First-principles data

HSE06 gives a pair made of a substitutional N impurity at the O site and a substitutional N impurity at the O site (N_O–N_O) in HfO2 (Pca21, no. 29) (lowest-energy structure taken separately for each charge) (remark: the supercell may bias an open shell's anisotropy; not checked against measurements) a slope of the formation energy with tensile biaxial strain in the (001) plane (charge +3, Fermi level at the valence band top) of -267 meV/% and a slope of the formation energy with tensile strain under uniaxial stress along [100] (charge +3, Fermi level at the valence band top) of -139 meV/%.
DD-r²SCAN gives a pair made of a substitutional Mg impurity at the Si site and a substitutional C impurity at the Si site (Mg_Si–C_Si) in beta-Si3N4 (P63/m, no. 176) (lowest-energy structure taken separately for each charge) (remark: the supercell may bias an open shell's anisotropy; not checked against measurements) a slope of the formation energy with tensile biaxial strain in the (001) plane (charge -1, Fermi level at the valence band top) of -235 meV/%, a slope of the formation energy with tensile strain under uniaxial stress along [100] (charge -1, Fermi level at the valence band top, minimum over orientations) of -182 meV/% and a slope of the formation energy with tensile strain under uniaxial stress along [100] (charge -1, Fermi level at the valence band top, maximum over orientations) of 60 meV/%.
r²SCAN predicts that a pair made of a substitutional Ga impurity at the Si site and a substitutional C impurity at the Si site (Ga_Si–C_Si) in α-quartz SiO2 (P3221, no. 154) (lowest-energy structure taken separately for each charge) (remark: the supercell may bias an open shell's anisotropy; not checked against measurements) has a slope of the formation energy with tensile biaxial strain in the (001) plane (charge 0) of 5 meV/%, a slope of the formation energy with tensile strain under uniaxial stress along [100] (charge 0, minimum over orientations) of -35 meV/% and a slope of the formation energy with tensile strain under uniaxial stress along [100] (charge 0, maximum over orientations) of 71 meV/%.
HSE06 gives Cr on Sn's site in rutile SnO2 (P42/mnm) (in its lowest form at each charge) (remark: the supercell may bias an open shell's anisotropy; not checked against measurements) a slope of the formation energy with tensile biaxial strain in the (001) plane (charge -1, Fermi level at the valence band top) of 44 meV/% and a slope of the formation energy with tensile strain under uniaxial stress along [100] (charge -1, Fermi level at the valence band top) of 9 meV/%.
HSE06 gives a pair made of a substitutional F impurity at the O site and a substitutional Al impurity at the Si site (F_O–Al_Si) in zircon-type HfSiO4 (lowest-energy structure taken separately for each charge) (remark: the supercell may bias an open shell's anisotropy; not checked against measurements) a slope of the formation energy with tensile biaxial strain in the (001) plane (charge +1, Fermi level at the valence band top) of -46 meV/%, a slope of the formation energy with tensile strain under uniaxial stress along [100] (charge +1, Fermi level at the valence band top, minimum over orientations) of -24 meV/% and a slope of the formation energy with tensile strain under uniaxial stress along [100] (charge +1, Fermi level at the valence band top, maximum over orientations) of -20 meV/%.
r²SCAN predicts that a substitutional Hg impurity at the Ge site (Hg_Ge) in rutile GeO2 (lowest-energy structure taken separately for each charge) (remark: the supercell may bias an open shell's anisotropy; not checked against measurements) has a slope of the formation energy with tensile biaxial strain in the (001) plane (charge -1, Fermi level at the valence band top) of -322 meV/% and a slope of the formation energy with tensile strain under uniaxial stress along [100] (charge -1, Fermi level at the valence band top) of -85 meV/%.
r²SCAN gives a pair made of a substitutional Fe impurity at the Ga site and a substitutional C impurity at the O site (Fe_Ga–C_O) in β-Ga2O3 (C2/m, no. 12) (lowest-energy structure taken separately for each charge) (remark: the pair may not be bound; the supercell may bias an open shell's anisotropy; not checked against measurements) a slope of the formation energy with tensile biaxial strain in the (001) plane (charge 0) of -262 meV/% and a slope of the formation energy with tensile strain under uniaxial stress along [100] (charge 0) of -113 meV/%.
r²SCAN predicts that a pair made of a substitutional Mg impurity at the Al site and a substitutional C impurity at the Al site (Mg_Al–C_Al) in α-Al2O3 (R-3c, no. 167) (lowest-energy structure taken separately for each charge) (remark: the supercell may bias an open shell's anisotropy; not checked against measurements) has a slope of the formation energy with tensile biaxial strain in the (001) plane (charge +1, Fermi level at the valence band top) of 30 meV/%, a slope of the formation energy with tensile strain under uniaxial stress along [100] (charge +1, Fermi level at the valence band top, minimum over orientations) of -9 meV/% and a slope of the formation energy with tensile strain under uniaxial stress along [100] (charge +1, Fermi level at the valence band top, maximum over orientations) of 33 meV/%.